[r2SCAN+rVV10] hydrogenated amorphous carbon (a-C:H) with 36% H (modelled as C96H54), reaction C=C + HCl → C(Cl)-CH of one molecule with one C=C bond, at one 1.36 Å bond picked as typical, with the attacked C bonded to 3 C, and the double bond's other C to 3 C at angles of 117° and 117° to the bond, at the transition state (remark: the glass is a bond-switching model; a higher saddle may lie on the way): imaginary frequency ν‡ with the rest of the glass network frozen = 141 cm⁻¹, distance from the attacked C to the double bond's other C = 1.50 Å, r(C_attacked–Cl_molecule) = 2.62 angstrom, d(Cl_molecule–H_transferred) = 1.96 angstrom, distance from the double bond's other C to the transferred H = 1.09 Å
[r2SCAN+rVV10] amorphous hydrogenated silicon carbonitride (a-SiCN:H) containing 21 at.% hydrogen (Si46N32C26H28 model), reaction Si-H + HBr → Si-Br + H2 of one molecule with one Si-H bond, at one 1.5 Å bond picked as typical, with the attacked Si bonded to H at 1.50, C at 1.82, C at 1.84 and C at 1.88 Å, and the leaving H to 1 Si, at the transition state (remark: the glass is a bond-switching model; other bonds change too): imaginary frequency ν‡ with the rest of the glass network frozen = 344 cm⁻¹, r(Si_attacked–H_leaving) = 1.80 angstrom, r(Si_attacked–Br_molecule) = 3.36 angstrom, d(Br_molecule–H_transferred) = 1.92 angstrom, distance of the transferred hydrogen atom from the leaving hydrogen atom = 0.83 angstrom
[r2SCAN+rVV10] BPSG (Si28B6P4O75 model, Si:B:P = 14:3:2), reaction B-O + H2S → B-SH + H-O of one molecule with one B-O bond, one 1.37 Å B–O bond chosen for a low transition state, attacked B bonded to 3 O, leaving O bonded to 1 B and 1 Si at 118° to the bond, at the transition state (remark: the glass is a bond-switching model; the attacked bond doesn't fully break; a higher saddle may lie on the way): imaginary frequency ν‡ with the rest of the glass network frozen = 875 cm⁻¹, r(B_attacked–O_leaving) = 1.58 angstrom, r(B_attacked–S_molecule) = 2.10 angstrom, d(S_molecule–H_transferred) = 1.71 angstrom, interatomic distance between the departing O and the migrating H = 1.17 angstrom
[r2SCAN+rVV10] LaAlO3 with an amorphous structure, reaction Al-O + H2O → Al-OH + H-O of one molecule with one Al-O bond, at one 1.75 Å bond picked as typical, with the attacked Al bonded to 4 O, and the leaving O to 2 Al and 2 La at angles of 85°, 121° and 126° to the bond, at the transition state (remark: a learned potential made the glass; other bonds change too): imaginary frequency ν‡ with the rest of the glass network frozen = 352 cm⁻¹, r(Al_attacked–O_leaving) = 1.94 angstrom, r(Al_attacked–O_molecule) = 2.01 angstrom, d(O_molecule–H_transferred) = 1.66 angstrom, interatomic distance between the departing O and the migrating H = 0.98 angstrom
[r2SCAN+rVV10] methyl-terminated OSG (SiCOH) with Me/Si = 1.0 (Si22C22O33H66 cell), reaction Si-CH3 + H2S → Si-SH + CH4 of one molecule with one Si-CH3 bond, in the TS for one 1.85 Å bond picked for low TS energy, with 2 O and 2 C on the attacked Si and 3 H and 1 Si on the leaving C, whose other bonds make 111°, 111° and 113° with the reacting bond (remark: the glass is a bond-switching model): imaginary frequency ν‡ with the rest of the glass network frozen = 450 cm⁻¹, r(Si_attacked–C_leaving) = 2.18 angstrom, r(Si_attacked–S_molecule) = 2.64 angstrom, d(S_molecule–H_transferred) = 1.88 angstrom, interatomic distance between the departing C and the migrating H = 1.24 angstrom
[r2SCAN+rVV10] ZnSnO3 with an amorphous structure, reaction Zn-O + H2O → Zn-OH + H-O of one molecule with one Zn-O bond, at one 1.98 Å bond picked for a low product, with the attacked Zn bonded to 5 O, and the leaving O to 2 Zn and 2 Sn at angles of 94°, 102° and 108° to the bond, at the transition state (remark: a learned potential made the glass; other bonds change too; the attacked bond doesn't fully break): imaginary frequency ν‡ with the rest of the glass network frozen = 630 cm⁻¹, r(Zn_attacked–O_leaving) = 2.25 angstrom, r(Zn_attacked–O_molecule) = 2.76 angstrom, d(O_molecule–H_transferred) = 1.23 angstrom, interatomic distance between the departing O and the migrating H = 1.18 angstrom